Al(C2H5)2Cl(ads) → Al(C2H5)Cl(ads) + C2H5(ads) on mixed-terminated (Al/Co) CoAl(110) by optB88-vdW//rev-vdW-DF2 (remark: the same calculation in rev-vdW-DF2 missed its lab check) -> forward barrier E_a,fwd, referenced to the adsorbed reactant 0.06 eV, apparent activation energy relative to the gas-phase reactant -1.70 eV
EtSH adsorbed on Si(100)-(2×1), with one NH2 and one H on each dimer, and every NH2 on the same side of the row, coverage 0.85 per nm², intact by r2SCAN+rVV10 -> shortest H···S hydrogen-bond distance (surface N-H donor) 2.66 Å
H3PO4-assisted Si(OH)3-NH2 + H2O reaction (aqueous Si–N cleavage, silicon nitride cluster model), 3 further explicit waters, etchant at 1 mol/L, associative path by DLPNO-CCSD(T)/CBS//B3LYP-D4 plus ωB97M-V/SMD solvation (remark: this method missed its lab check) -> G(reactant complex) − G(separated reactants) at 25 °C -5.8 kJ/mol, ΔG‡(TS1) vs. separated reactants (Si–O formation, 25 °C) 28.7 kJ/mol, relative Gibbs energy of intermediate 1 (adduct, 25 °C, separated reactants = 0) 6.3 kJ/mol, Gibbs free energy of the second intermediate (adduct) relative to the separated reactants at 25 °C -1.6 kJ/mol, free energy of the third transition state (Si-N bond breaking) with respect to the isolated reactants at 25 °C 8.5 kJ/mol, ΔG(separated reactants → product complex) at 25 °C -60.8 kJ/mol
adsorbate-free W(110) surface, ordered monolayer of the phosphonic acid C8H19O3P (R-PO(OH)2 → RPO3H* + ½ H2, R = octyl), 4.72 molecules per nm², 1 per cell by optB88-vdW on rev-vdW-DF2 geometries (remark: not checked against measurements) -> energy change per molecule on reaction of the gas with the uncoated surface (negative if energy is released) -3.78 eV
a-Si3N4 with an areal density of 4.3 per nm² for NH2 and 4.3 per nm² for NH, reaction [C5H7O2]* + Ru(dmbd)(CO)3 → [C5H7O2]Ru(dmbd)(CO)2* + CO (Ru(dmbd)(CO)3 = tricarbonyl(2,3-dimethylbutadiene)ruthenium) at a full inhibitor layer of acetylacetone (enol) (bound by Hacac + NH2* → C5H7O2* + NH3; 3.4 per nm²), less one molecule per cell,, 1.16 nm² cell, gas at 10 Pa by transition-state theory on HSE06-D3(BJ)//r2SCAN+rVV10 (remark: not checked against measurements; its edge-sharing tetrahedra may be unusually reactive; one patch of a glass that a learned potential made; the slab has a lower form; with estimated vibrations) -> activation energy from the local Arrhenius slope for gaseous product desorption at 250 °C 0.16 eV, log10 k_des (k_des in s⁻¹) for the gaseous product at 250 °C 12.7
α-GeTe (R3m), Cr on Ge's site, with the pure elements as reservoirs by r2SCAN+rVV10 with HSE06 band edges (remark: not checked against measurements) -> energy of defect formation with the Fermi level at the gap centre -0.15 eV, favored charge state for the Fermi level at the gap center 0.00 e
P42/nmc-phase HfO2 with 3.12% Si cation substitution and uncompensated vacancies on 3.12% of the O sites, stress-free, one quasi-random Hf31SiO62 cell by HSE06 hybrid DFT (remark: not checked against measurements; the tetragonal cell is distorted, and is tetragonal only on average) -> pseudocubic short-axis length 5.051 Å, intermediate axis length of the pseudocubic unit cell 5.069 Å, maximum pseudocubic lattice parameter 5.189 Å
InGaZnO4 (R3m) with [Ta_Ga] = 7.7×10²⁰ cm⁻³ (6.25% of all Ga sites), crystal with Ga and Zn in separate layers, periodic array of neutral dopants, at the undoped r2SCAN lattice, no spin-orbit coupling by r2SCAN meta-GGA (remark: the same calculation in HSE06 missed its lab check) -> absorption-edge blueshift of the pristine host in the rigid-band approximation (RBA) at equivalent electron doping 1.439 eV, optical effective mass of the undoped host in the rigid-band approximation at the same electron concentration 0.498 m_0, unscreened plasma energy of the undoped host in the rigid-band approximation at the same electron concentration 2.06 eV
α-cristobalite SiO2(101) surface with 4.9 single silanol groups per nm², Cl atom (in Cl2Si; bonded to Si; one of 2 alike) of reacted SiCl2 (turned into Cl2HOSi (with OH from the slab, on Si)), coverage 0.61 per nm² by PBEsol ΔSCF on r2SCAN+rVV10 geometries (remark: not checked against measurements; other products may be lower) -> ΔE_B(Cl 2p3/2) relative to Si-bonded Cl in SiCl2 gas -0.63 eV
Co(0001) (clean surface), inhibitor layer of aniline (bound by aniline → C6H6N* + ½ H2), 1.47 nm² cell, 0.7 molecules per nm² by r2SCAN+rVV10 -> fractional coverage based on van der Waals radii 0.26, maximum opening diameter 7.9 Å, mean top-atom height of the adsorbed molecules above the surface 2.6 Å
zinc-blende InAs, scandium-for-indium substitution (Sc_In) by r2SCAN+rVV10 with HSE06 band edges (remark: this method missed its lab check) -> only stable charge state 0.00 e
perovskite-type SrTiO3 in which barium replaces 4 of the strontium atoms in 8 formula units, one quasi-random cell, (111) film at +2% biaxial strain, space group Cc, pseudocubic axes a ≤ b ≤ c, single domain at 0 K and fixed strain by DFT-LDA (remark: the same calculation in r2SCAN+rVV10 missed its lab check; for one orientation of the dopants; the cell is polar, so this may be a frozen ferroelectric's response; r2SCAN+rVV10 missed a lab check of how strain shifts anatase's soft mode; omits the quantum motion that keeps real SrTiO3 non-polar) -> induced out-of-plane polarisation at a field of 1 MV/cm, in the softer sense 8.06 μC/cm², dielectric energy storage density under 1 MV/cm perpendicular to the film for the softer field sign 4.32 J/cm³
LaCl3(10-10), reaction La* + Cl* + CH3COOH(g) → La(CH3COO)* + HCl(g) at a top La atom (originally bonded to 8 Cl), 1.96 nm² cell by r2SCAN+rVV10 (remark: not checked against measurements) -> reaction energy of the ligand's uptake -0.40 eV
a 4-atom Ti cluster on bare tetragonal W2N(001), of the β-Mo2N type, unreacted with the surface by r2SCAN+rVV10 (remark: this method missed its lab check; rests on an intact structure that is metastable against reacting with the surface; the slab's magnetism may be an artefact; the surface is metastable, as it has a lower form) -> energy of the heaped or upright form less the flat-lying form 2.99 eV
the reaction SiClI2* → SiI2* + Cl* on Si-terminated IrSi(011) (axes b < a < c) by rev-vdW-DF2 (remark: this method missed its lab check; the saddle has no imaginary mode on a rigid slab) -> forward barrier E_a,fwd, referenced to the adsorbed reactant 0.10 eV
amorphous Al2O3 with a surface OH density of 7.2 nm⁻², C atom (in C12H33HfN4; bonded to 2 H, N and C; C-N 1.48 Å, C-C 1.52 Å) of reacted Hf(NEtMe)4 (turned into C12H33HfN4 (with H from the slab, on O)), coverage 0.45 per nm² by PBEsol ΔSCF on r2SCAN+rVV10 geometries (remark: not checked against measurements; one small patch, and a learned potential made the glass; the surface is metastable, as it has a lower form; other products may be lower) -> C 1s chemical shift referenced to the carbon atom bonded to 2 H, N and C in the free tetrakis(ethylmethylamido)hafnium molecule 0.36 eV